GGA-PBE gives a 2D sheet of hafnium diselenide an ionization potential of 5.57 eV.
HSE06@PBE predicts that a sheet of WMoTe4 (-1.5% uniaxial strain in its plane, at right angles to a shortest lattice vector) has an ionization potential of 4.85 eV.
PW91 predicts that a 2D sheet of Mo1 S2 Se6 W3 (+1.5% biaxial strain in its plane) (remark: doubtful) has an ionization potential of 5.26 eV.
GGA-PBEsol gives a 2D sheet of tin monoxide (+1.6% biaxial strain in its plane) an ionization potential of 5.48 eV.
optB88-vdW gives a sheet of CuAlTe2 (+3% uniaxial strain in its plane, at right angles to a shortest lattice vector) an ionization potential of 4.60 eV.
HSE06@PBE predicts that a 2D sheet of Sb2 Se1 Te2 (+1% biaxial strain in its plane) (remark: doubtful) has an ionization potential of 5.29 eV.
GGA-PBE predicts that a 2D sheet of S4 Sn1 Ti1 (on the lattice of ZrSnS4) has an ionization potential of 6.60 eV.
HSEsol gives a 2D sheet of CAsH$_6$F (remark: doubtful) an ionization potential of 7.62 eV.
GGA-PBE predicts that a 2D sheet of S2 Se2 Ti1 Zr1 (+2% uniaxial strain along a shortest lattice vector) has an ionization potential of 5.53 eV.
LDA gives a sheet of InGaSSe (-0.5% biaxial strain in its plane) (remark: doubtful) an ionization potential of 5.78 eV.
GGA-PBEsol predicts that a 2D sheet of Mo1 S1 Se3 Te2 W2 (+1.5% biaxial strain in its plane) (remark: doubtful) has an ionization potential of 5.09 eV.
GGA-PBE predicts that a sheet of Sn2SSe (-1.2% uniaxial strain along a shortest lattice vector) (remark: doubtful) has an ionization potential of 4.29 eV.
LDA predicts that a 2D sheet of germanium phosphide has an ionization potential of 5.80 eV.
rev-vdW-DF2 gives a 2D sheet of Ge1 Se1 Sn1 Te1 (+3% uniaxial strain along a shortest lattice vector, other dimensions held) (remark: doubtful) an ionization potential of 5.08 eV.
GGA-PBE predicts that a sheet of GaSe (-1.5% uniaxial strain in its plane, at right angles to a shortest lattice vector) has an ionization potential of 5.82 eV.
revPBE+D3 predicts that a 2D sheet of ordered In$_{0.75}$Ga$_{0.25}$Se (+2% biaxial strain in its plane) (remark: doubtful) has an ionization potential of 5.52 eV.
HSE06@PBE gives a 2D sheet of Ge1 Se6 Sn2 an ionization potential of 6.24 eV.
GGA-PBE predicts that a 2D sheet of tin(II) iodide (on the lattice of GeI2) has an ionization potential of 5.62 eV.
HSE06 predicts that a 2D sheet of Mo2 Nb1 Re1 S8 (+2% biaxial strain in its plane) has an ionization potential of 5.93 eV.
r²SCAN gives a sheet of SnS2 an ionization potential of 7.13 eV.
GGA-PBE gives a 2D sheet of Hf2 Se6 Ti1 an ionization potential of 5.20 eV.
AM05 gives a sheet of AsSbSTe2 (+1.5% biaxial strain in its plane) (remark: doubtful) an ionization potential of 5.79 eV.
PBE0@PBE predicts that a sheet of Pb2SSe (remark: doubtful) has an ionization potential of 4.84 eV.
PBE0@PBE predicts that a 2D sheet of S1 Sb2 Te2 has an ionization potential of 5.93 eV.